Computed values

formula, system, functional, remark, result
amorphous HfO2 with 6.7 OH per nm², "reaction HfCl4 → HfCl3* + Cl* at a full inhibitor layer of bis(dimethylamino)dimethylsilane (bound by SiMe2(NMe2)2 + H* → SiC4H12N* + C2H7N; 1.7 per nm²), less one molecule per cell,, 1.19 nm² cell, gas at 10 Pa", transition-state theory on ωB97M-V//r²SCAN+rVV10, "not checked against measurements; one patch of a glass that a learned potential made; the product can fall back, so it assumes a further step that takes 1 s; with estimated vibrations", "log10 of the net rate per site in s⁻¹ at 150 °C, ignoring competing reactions 2.1; log10 of the net rate per site in s⁻¹ at 250 °C, ignoring competing reactions 1.9; log10 of the net rate per site in s⁻¹ at 350 °C, ignoring competing reactions 1.7"
third transition state in the aqueous cleavage of the Si-N bond of Si(NH2)2F-NHSiH3 (a cluster model of silicon nitride) by F⁻, "2 further explicit waters, etchant at 1 mol/L, associative path; at this point: Si-F forms", B3LYP-D4/C-PCM, -, Si–N distance to the leaving group 1.759 Å; absolute value of the imaginary frequency 144 cm-1; incipient Si–F bond length 2.376 Å; angle of the bond being formed to the leaving-group bond 171 °